First-principles data

[HSE06] CoCuPt8 (space group Cmmm) (remark: doubtful): energy of mixing from CoPt4 and CuPt4 in the I4/mmm structure = -11.82 meV/atom